DFT results

r²SCAN run on La2 Li1 Pt4 Si3 (P-4m2, no. 115) finished: electrons per atom (filled shells, Si 3p) = 2.9, band centre from the Fermi level (filled shells, Si 3p) = -3.71 eV
r²SCAN+rVV10 run on Ca(SCN)2·4H2O (P3221, no. 154) finished: mean Bader charge (Ca) = 1.69 e, mean Bader charge (C) = 0.57 e, mean Bader charge (O) = -1.24 e, mean Bader charge (N) = -1.41 e, mean Bader charge (H) = 0.60 e, mean Bader charge (S) = 0.08 e
r²SCAN run on As1 Cu2 S1 Se2 (Cmc21, no. 36) finished: resistivity times mean free path along worst axis = 46.5 ×10⁻¹⁶ Ω m²
r²SCAN run on Ca4 Pt2 Zn3 (C2/m, no. 12) finished: formation energy = -0.6 eV per atom
r²SCAN run on Ca3 Ga4 Rh4 (I-43m, no. 217) finished: interband ε2 (3 eV) = 8.7, interband ε2 (5 eV) = 5.9
r²SCAN run on Hf2 Sb1 (I4/mmm, no. 139) finished: mean Bader charge (Hf) = 0.65 e, mean Bader charge (Sb) = -1.30 e
r²SCAN+U run on Ba1 Dy2 Ni1 O5 (Immm, no. 71) finished: quadrupole coupling size (Ni) = 52.0 MHz, highest NQR line (Ni) = 26.0 MHz
r²SCAN run on O3 Sr2 Zn1 (C2/c, no. 15) finished: elastic constant (C11) = 98.5 GPa, elastic constant (C12) = 63.0 GPa, elastic constant (C13) = 66.9 GPa, elastic constant (C22) = 202 GPa, elastic constant (C23) = 65.0 GPa, elastic constant (C33) = 181 GPa